Calculated properties

| Compound | System | Functional | Remark | Stable charge state across the a-InGa3Zn2O8 band gap [e] |
|---|---|---|---|---|
| C on O's site near the interface of amorphous Al2O3 on amorphous InGa3Zn2O8 | 1.0 Å into the amorphous InGa3Zn2O8 from interface 1 | r2SCAN meta-GGA | one site in one model; shallow levels aren't counted; includes a wider rearrangement of the stack | 6 |